Calculated properties

Task: estimate the LAK result for SnPbGe5Se5Te2 [Imm2].
Answer: calculated E_gap 0.4 eV

Q: What does HSE12s give for the Co2Ni2Ru (001) surface [C2/m] (10.6 Å slab)?
A: The calculated E_gap is 0.0 eV.

Task: estimate the HSE result for the MgPt2Ti2 (100) surface [P4/mbm] (11.3 Å slab).
Answer: calculated E_gap 0.0 eV

Q: What does rMS-RPBEl give for the NbW (010) surface [Cmmm] (6.8 Å slab)?
A: The calculated E_gap is 0.0 eV.

Q: What does GGA-PBEsol give for Mn3PtNi4 [Cmmm]?
A: The calculated E_gap is 0.0 eV.

Task: estimate the HSE12s result for the Ir3V (311) surface [Pm-3m] (5.7 Å slab).
Answer: calculated E_gap 0.0 eV

Q: What does r²SCAN give for the BaIn3Mg (100) surface [I-4m2] (4.8 Å slab)?
A: The calculated E_gap is 0.0 eV.

Q: What does HSEsol give for the Br2Cl2MgRb2 (001) surface [I4/mmm] (8.4 Å slab)?
A: The calculated E_gap is 5.6 eV.

Q: What does HSE give for the (110) surface of Hg2InSe [C2/m] (7.8 Å film)?
A: The calculated E_gap is 1.1 eV.

Task: estimate the GGA-PBEsol result for the Br5Fr2Na3 (010) surface [C2/m] (7.0 Å slab) (remark: doubtful: the cell may not be fully relaxed).
Answer: calculated E_gap 3.1 eV

Q: What does OFR2 give for the Pd3Te2 (110) surface [Cmcm] (11.1 Å slab)?
A: The calculated E_gap is 0.0 eV.

Q: What does HSEsol+SOC give for the (100) surface of GaAlSb2 [Pmn21] (8.7 Å film)?
A: The calculated E_gap is 1.4 eV.

Task: estimate the MGGAC result for pyrite sodium superoxide.
Answer: calculated E_gap 0.0 eV

Task: estimate the GGA-PBEsol result for ordered Sn0.5Ge0.5O2 [Pmmm].
Answer: calculated E_gap 0.7 eV

Task: estimate the v2-sregTM result for LaScZn2 [P4/mmm].
Answer: calculated E_gap 0.0 eV

Q: What does r²SCAN give for Mg3PtRu2Sn3 [P-62m]?
A: The calculated E_gap is 0.0 eV.

Q: What does HSE give for the SnSr2 (001) surface [Pnma] (5.0 Å slab)?
A: The calculated E_gap is 0.2 eV.

Q: What does HISS give for the (101) surface of Mg4Pd5Au [P4/mmm] (12.6 Å film)?
A: The calculated E_gap is 0.0 eV.

Q: What does HSE give for the (110) surface of ScRhCoIn [F-43m] (8.8 Å film)?
A: The calculated E_gap is 0.0 eV.

Task: estimate the r²SCAN result for Ba3CaSr2 [Pm].
Answer: calculated E_gap 0.0 eV

Task: estimate the HSE result for In2LaYZn2 [P-3m1].
Answer: calculated E_gap 0.0 eV

Q: What does HSE give for Cu2MoPt3 [P4/mmm]?
A: The calculated E_gap is 0.0 eV.

Q: What does r²SCAN give for the CuSe3TlZr (110) surface [Cmcm] (11.0 Å slab)?
A: The calculated E_gap is 1.0 eV.

Task: estimate the r²SCAN result for the Au3Bi2Sn2 (110) surface [C2/m] (12.1 Å slab).
Answer: calculated E_gap 0.0 eV